DFT results

We ran r2SCAN shifted to the HSE06 gap on Li2Pb9(P4O13)2(P2O7)2 [P-1] and found that its onset of direct absorption at 1 per μm is 5.45 eV, its computed onset above band gap is 0.17 eV, its onset of direct absorption at 10 per μm is 6.10 eV, its direct absorption at 589 nm is 0.00 per μm and its efficiency of an ideal solar cell 0.5 μm thick by direct absorption is 0.0 %.

When W2SnMnLi4O12 [P1] is calculated with r2SCAN+U shifted to the HSE06 gap, the onset of direct absorption at 1 per μm is 3.02 eV, the computed onset above band gap is 0.22 eV, the onset of direct absorption at 10 per μm is 3.42 eV, the direct absorption at 589 nm is 0.00 per μm and the efficiency of an ideal solar cell 0.5 μm thick by direct absorption is 5.5 %.

We ran r2SCAN+rVV10 shifted to the HSE06 gap on MgCu2I4 [P-42m] and found that its onset of direct absorption at 1 per μm is 3.42 eV, its computed onset above band gap is 0.05 eV, its onset of direct absorption at 10 per μm is 4.33 eV, its direct absorption at 589 nm is 0.00 per μm and its efficiency of an ideal solar cell 0.5 μm thick by direct absorption is 1.6 %.

When MgTiO(BO3) [P21/c] is calculated with r2SCAN+U shifted to the HSE06 gap, the onset of direct absorption at 1 per μm is 2.96 eV, the computed onset above band gap is 0.05 eV, the onset of direct absorption at 10 per μm is 3.15 eV, the direct absorption at 589 nm is 0.00 per μm and the efficiency of an ideal solar cell 0.5 μm thick by direct absorption is 3.8 %.

We ran r2SCAN shifted to the HSE06 gap on Sr2MgB2O6 [C2/m] and found that its onset of direct absorption at 1 per μm is 7.12 eV, its computed onset above band gap is 0.60 eV, its onset of direct absorption at 10 per μm is 7.85 eV, its direct absorption at 589 nm is 0.00 per μm and its efficiency of an ideal solar cell 0.5 μm thick by direct absorption is 0.0 %.

When FrPH4 [Cmcm] is calculated with r2SCAN shifted to the HSE06 gap, the onset of direct absorption at 1 per μm is 3.36 eV, the computed onset above band gap is 0.13 eV, the onset of direct absorption at 10 per μm is 3.48 eV, the direct absorption at 589 nm is 0.00 per μm and the efficiency of an ideal solar cell 0.5 μm thick by direct absorption is 1.8 %.

We ran r2SCAN+rVV10 shifted to the HSE06 gap on C32H20Cu2Mo4N4O17 [P-1] and found that its onset of direct absorption at 1 per μm is 3.77 eV, its computed onset above band gap is 0.46 eV, its onset of direct absorption at 10 per μm is 4.42 eV, its direct absorption at 589 nm is 0.00 per μm and its efficiency of an ideal solar cell 0.5 μm thick by direct absorption is 0.6 %.

We ran r2SCAN shifted to the HSE06 gap on Nb3NaTe4O16 [P21/m] and found that its onset of direct absorption at 1 per μm is 3.70 eV, its computed onset above band gap is 0.50 eV, its onset of direct absorption at 10 per μm is 4.23 eV, its direct absorption at 589 nm is 0.00 per μm and its efficiency of an ideal solar cell 0.5 μm thick by direct absorption is 1.1 %.